crystal, system, functional, remark, product Si-F bond length (new bond) [Å], product Si-H bond length (new bond) [Å]
"Si(100)-(2×1), with one I on each dimer atom", "etch step (*Si)2(*SiI)SiI + HF(g) → (*Si)2SiIF + *SiHI (HF breaking the Si-Si dimer bond), 1.18 nm² cell", r2SCAN+rVV10, includes the strain of a crowded layer, 1.62, 1.53